Computed values

a-InGaZnO4 obtained at a quenching rate of 270 K ps⁻¹, O atom (bonded to 3 In and 1 Zn; 2.96 Å from the defect) at an O vacancy holding two H (charge +2; as one H on metal and a hydroxyl; the missing O was bonded to 2 In and 1 Ga; nearest metals Ga at 1.8 Å, In at 2.4 Å, Zn at 2.9 Å, In at 3.0 Å and In at 3.7 Å) by r2SCAN (remark: such values missed their lab check; a learned potential made the glass) -> ¹⁷O C_Q 2.28 MHz, EFG asymmetry parameter η 0.64
a-In–Ga–Zn–O with cation ratio In:Ga:Zn = 1:1:2, O atom (bonded to 4 In; 2.88 Å from the defect) at an O vacancy (charge 0; the missing O was bonded to 2 In and 2 Zn; nearest metals Zn at 1.7 Å, In at 2.0 Å, In at 2.1 Å, Zn at 2.4 Å and In at 3.2 Å) by LAK on r²SCAN geometries (remark: such values missed their lab check; a learned potential made the glass) -> ¹⁷O C_Q 4.97 MHz